DFT results

Ba2Pd2In [Fdd2] / r2SCAN / (ρλ)_max (worst transport axis) 39.7 ×10⁻¹⁶ Ω m²
Sc2HfInC [P4/mmm] / r2SCAN / (ρλ)_max (worst transport axis) 23.5 ×10⁻¹⁶ Ω m²
La2IrTe [R-3m] / r2SCAN+rVV10 / (ρλ)_max (worst transport axis) 21.0 ×10⁻¹⁶ Ω m²
TiNiRhSn [I-4m2] / r2SCAN / (ρλ)_max (worst transport axis) 97.7 ×10⁻¹⁶ Ω m² / current spin polarisation P -49 %
Y8Ge3AsTe3 [R-3m] / r2SCAN+rVV10 / (ρλ)_max (worst transport axis) 57.3 ×10⁻¹⁶ Ω m²
La12Ni5Sn [Immm] / r2SCAN / (ρλ)_max (worst transport axis) 31.0 ×10⁻¹⁶ Ω m²
Sr2Ag4InSn3 [P-4m2] / r2SCAN / (ρλ)_max (worst transport axis) 21.4 ×10⁻¹⁶ Ω m²
Ti6AlGe [P-6m2] / r2SCAN / (ρλ)_max (worst transport axis) 29.2 ×10⁻¹⁶ Ω m²